Formula & Symmetry & Method & Result \\
\hline
Y-Ru-Al compound Y₂RuAl₃ & #194 & r²SCAN & calculated energy band gap 0.00 eV \\
holmium magnesium germanide (Ho₂MgGe₂) & #127 & r²SCAN & modulus of rigidity 63.8 GPa; E 152 GPa; Poisson ratio (ν) 0.19; volumetric mass density 7.59 g/cm^3; inverse volume compressibility 81.0 GPa; universal anisotropy 0.35 \\
C₂₅H₂₀Cl₄O₈S₄Si & #82 & r2SCAN+rVV10 shifted to the HSE06 gap & n_o(589 nm) 1.82; n_c(589 nm) 1.83 \\
cobalt palladium sulfide (CoPd₂S₄) & #74 & r²SCAN & ε′(633 nm) 2.9; ε_2 at 633 nm 18 \\